DFT results

vdW-DF-cx gives the ordered In₀.₄Ga₀.₆As₀.₄Sb₀.₆(100) surface (space group Imm2, No. 44) (8.6 Å film) a calculated smallest direct gap of 0.495 eV.
PBEsol predicts that the Al₄MnPd₃(110) surface (space group P4/mmm, No. 123) (10.5 Å film) has a work function of 4.82 eV.
PBEsol gives substitutional Au on the Co site (site 2 of 4) in Co₈HfMg₃ (space group P3m1, No. 156) (1 in 24) a lattice constant a of 4.766 Å, a lattice constant c of 7.902 Å, a mean distance from the doped site to its 6 nearest neighbours of 2.510 Å and a change in volume per atom of 2.010 %.
PBEsol gives the C40 tantalum digermanide(0001) surface (11.2 Å film) a surface energy of 2.03 J/m2.
r2SCAN gives Ag₂AuGa₄Sr (space group I4/mmm, No. 139) a density of states within about 0.4 eV of the Fermi level of 0.366 states/eV per atom.
optB88-vdW gives Ca₄Cu (space group Pm3̄m, No. 221) (remark: doubtful) a density of states within about 0.4 eV of the Fermi level of 1.006 states/eV per atom.
HSE06 gives substitutional Ga on the Co site in cobalt metaborate (space group C2/c, No. 15) (12.5% Ga) (remark: not the ground state; doubtful) a calculated widest gap near the Fermi level of 1.079 eV.
r2SCAN predicts that the ScSnZn(001) surface (space group Pnma, No. 62) (12.3 Å film) has a work function of 4.37 eV.
r2SCAN predicts that substitutional Pd on the Au site in Au₂CaMg₂ (space group P2/m, No. 10) (1 in 12) has a lattice constant a of 4.208 Å, a lattice constant b of 6.258 Å, a lattice constant c of 4.215 Å, a mean distance from the doped site to its 5 nearest neighbours of 2.682 Å and a change in volume per atom of -0.404 %.
r2SCAN+rVV10 predicts that the Mn₃NaO₆(010) surface (space group C2/m, No. 12) (4.2 Å film) has an electron affinity of 5.32 eV.
PBEsol gives AlGaS₂Se (space group Cm, No. 8) a lowest optical phonon at the zone centre (negative if imaginary) of 82.73 cm⁻¹.
r2SCAN+rVV10 gives the Co₂CuTi₂(101) surface (space group P4/mbm, No. 127) (10.5 Å film) (remark: doubtful: it includes the strain energy of another functional's geometry) a surface energy of 2.49 J/m2.
HSE06 predicts that the AsGePZn(010) surface (space group Cc, No. 9) (11.8 Å film) has an electron affinity of 4.35 eV.
LDA predicts that GaN₂NiTi₄ (space group P6̄m2, No. 187) has a density of states within about 0.4 eV of the Fermi level of 0.640 states/eV per atom.
MACE-MPA-0 (machine-learned potential) gives Cd substituting for In in CoNi2InSb (space group P-6m2) (1 in 6) a substitution energy of 0.69 eV.
PBEsol predicts that the Ag₂S₂Sr(0001) surface (space group P3̄m1, No. 164) (20.7 Å film) has an ionization energy of 4.63 eV.